Calculated properties

Compound, Symmetry, Method, Remark, Result
NiScMg, I4mm, r2SCAN meta-GGA, -, intrinsic resistivity at 300 K 17.3 μΩ-cm
HfRu3B, Pm-3m, AM05, without LO-TO splitting, highest Γ-point phonon frequency 675 cm-1
CuZnPt2Ba4Sb4, Imm2, r2SCAN meta-GGA, -, lattice parameter along the a axis 4.625 Å; unit-cell parameter b 19.57 Å; unit cell dimension c 7.978 Å; density 7.154 g/cm3; average nearest-neighbor distance 2.929 Å; d_min(Sb–first shell) 2.626 Å
AgTi3N2, P63/mmc, DFT-LDA, -, calculated band gap 0.00 eV
Pt5AlSi, P4/mmm, PET-OMat-S (machine-learned potential), -, lowest ω_opt(Γ) (< 0 if imaginary) 63.77 cm-1
Ir2Ta2La, I4/mmm, TM, -, V/N 20.9 Å3/atom
CdSrOSe, P63mc, r2SCAN meta-GGA, -, effective mass of electrons 0.22 mₑ
Al5P2As3, I-4m2, DFT (PBEsol), -, calculated band gap 1.30 eV